GAM predicts that LiBaGaP2(100) [C2/m] (10.8 Å thick film) has an electron affinity of 2.7 eV.

LAK gives the (11-20) surface of Al2NP [R3m] (5.2 Å film) an electron affinity of 4.1 eV.

LDA gives the (100) surface of RbAuSe [Cmcm] (6.8 Å film) an electron affinity of 2.9 eV.

LDA gives a 2D form of Pt3NiO8 an electron affinity of 6.7 eV.

LDA predicts that Mg2Zn3Se2Te3(11-20) [R3m] (4.3 Å thick film) has an electron affinity of 3.3 eV.

r²SCAN+rVV10 predicts that the (11-20) surface of SrCaCu2P2 [P-3m1] (8.0 Å film) has an electron affinity of 2.6 eV.

HSE06 predicts that CdZn2Te3(100) [Cmc21] (13.1 Å thick film) has an electron affinity of 3.4 eV.

SCAN gives a sheet of Pt3S2Se4 an electron affinity of 4.3 eV.